Simulation summary

compound  symmetry  functional  shear modulus [GPa]  elastic modulus [GPa]  Poisson ratio  calculated density [g/cm^3]  inverse volume compressibility [GPa]  universal anisotropy
tetragonal Ca₉Al₄  No. 87  r2SCAN meta-GGA  14.1  36.4  0.29  1.90  28.8  1.8
trigonal CaAgAlF₆  No. 163  r2SCAN meta-GGA  16.0  43.3  0.36  3.84  38.3  1.7